* Zn2Mn3Cr4SbSe3S5 (No. 157): DFT (r2SCAN) (remark: the magnetic order is undecided) total magnetic moment per atom 1.67 μB per atom
* Zn on Ga2AsSb(110): r2SCAN with HSE06 band edges (remark: this method failed a lab check: a barrier's change between two contacts on one III–V crystal; this method failed a lab check: a barrier's change between two nitrides or other such compounds on Si or Ge) n-SBH 0.128 eV, p-SBH 0.283 eV